Computed values

Formula; Symmetry; Method; Computed smallest direct gap [eV]
K₂LiNaTe₄Zn₂; C222; HISS; 2.496